Computed values

PBEsol on HSE06 bands + SOC run on wurtzite boron monophosphide in P63mc, -0.8% uniaxial strain along [11-20] finished: hole mobility parallel to the applied stress at room temperature = 4934 cm²/(V s); vs measured: unstrained BP (F-43m): hole mobility 70 cm²/(V s) (300 K)
PBEsol on HSE06 bands + SOC run on WZ aluminium arsenide, -1.2% uniaxial strain along [0001] (remark: doubtful) finished: hole mobility parallel to the applied stress at room temperature = 164.4 cm²/(V s), mean hole mobility transverse to the applied stress at room temperature = 177.1 cm²/(V s); vs measured: unstrained AlAs (F-43m): hole mobility 200 cm²/(V s) (291 K)
PBEsol on HSE06 bands + SOC run on ZrAuGa in F-43m, +1.5% uniaxial strain along [001] (remark: doubtful) finished: hole mobility parallel to the applied stress at room temperature = 72.75 cm²/(V s)
PBEsol on HSE06 bands + SOC run on tetragonal AlBAs2 in P-4m2, +1.6% uniaxial strain along [001] (remark: doubtful) finished: hole mobility parallel to the applied stress at room temperature = 838.1 cm²/(V s)
PBEsol on HSE06 bands + SOC run on γ-phosphorus(V) nitride in Imm2, -3% uniaxial strain along [100] finished: hole mobility parallel to the applied stress at room temperature = 20.62 cm²/(V s)